Calculated properties

With ωB97X-D3(BJ), we obtain for the gas-phase ligand exchange RhCl3 + SiH2Cl2 → RhHCl2 + SiHCl3 a Rh-H distance (new bond in the first product) of 1.51 Å, a Rh-H Mayer bond order (new bond in the first product) of 0.94, a Hirshfeld charge on the Rh in the first product of 0.44 e, a Si-Cl distance (new bond in the second product) of 2.03 Å, a Si-Cl Mayer bond order (new bond in the second product) of 1.22 and a Hirshfeld charge on the Si in the second product of 0.35 e.